Q: What does vdW-DF3-opt1 give for orthorhombic Al3 As1 Ga1 Sb3 (#25)?
A: The formation energy is -0.21 eV/atom.

Task: estimate the HSE06 result for orthorhombic Ag4 Cl2 Cu1 N1 (#71) (remark: doubtful: it includes the strain energy of another functional's geometry).
Answer: formation energy 0.01 eV/atom

Task: estimate the SCAN result for cubic Al4 Nb1 Ta1 (#216).
Answer: formation energy -0.24 eV/atom

Q: What does LDA give for trigonal lithium hexachlorohafnate (#162)?
A: The formation energy is -2.20 eV/atom.

Task: estimate the r2SCAN-L result for orthorhombic Au3 Mo1 (#59) (remark: doubtful: it includes the strain energy of another functional's geometry).
Answer: formation energy 0.38 eV/atom

Task: estimate the HSE06 result for triclinic Al1 P1 S2 Se2 (#1).
Answer: formation energy -0.56 eV/atom

Task: estimate the MACE-MPA-0+D3(BJ) (machine-learned potential) result for cubic carbon bisulfide (#205).
Answer: formation energy 0.21 eV/atom

Q: What does PET-OMAD-S (machine-learned potential) give for tetragonal Al1 Nb2 Zr1 (#123)?
A: The formation energy is -0.07 eV/atom.

Task: estimate the PBEsol result for CoPt (R-3m).
Answer: formation energy 0.01 eV/atom
In the lab, CoPt (P4/mmm) shows a formation enthalpy of -26.8 kJ/mol (ordered).

Task: estimate the mBEEF result for tetragonal magnesium chromate(VI) (#141) (remark: doubtful: it includes the strain energy of another functional's geometry).
Answer: formation energy -2.16 eV/atom
Experiment gives MgCrO4 (phase not stated) a formation enthalpy of -1342.8 kJ/mol (298 K).

Q: What does r2SCAN give for tetragonal In5 Mg2 O2 Y1 (#139)?
A: The formation energy is -0.57 eV/atom.

Q: What does PET-OMat-S (machine-learned potential) give for tetragonal In2 Sc1 Zn1 (#123)?
A: The formation energy is -0.32 eV/atom.